DFT results

With r2SCAN ΔSCF on r2SCAN+rVV10 geometries, we obtain for a surface W atom (bonded to 10 W, and to Cl of the adsorbate; level with the adsorbate-free surface's top heavy atom; one of 2 alike) beside reacted HCl (split into Cl (on W) and H (on W)) on bare W(110) (coverage 0.88 per nm²) (remark: its lab check passed, but had no case like this; other products may be lower) a W 4f7/2 core-electron binding energy (CEBE) from EF on a scale anchored to one measured line of 31.23 eV, a tungsten 4f7/2 core-electron binding energy shift (ΔCEBE) from the same level in the substrate of -0.16 eV, a W 4f7/2 CLS in the initial-state approximation, relative to the substrate peak of 0.00 eV and a W 4f7/2 XPS shift due to final-state effects, measured from the substrate's own peak of -0.16 eV.